Task: estimate the optB88-vdW on rev-vdW-DF2 geometries result for an ordered monolayer of the phosphonic acid C10H6F17O3P (R-PO(OH)2 → RPO3H* + ½ H2, R = 1H,1H,2H,2H-perfluorodecyl) on bare Pt(111) surface (coverage 3 molecules nm⁻², 1 per surface cell) (remark: not checked against measurements).
Answer: reaction energy per molecule relative to the uncoated surface and gas-phase molecules (negative = favorable) -2.05 eV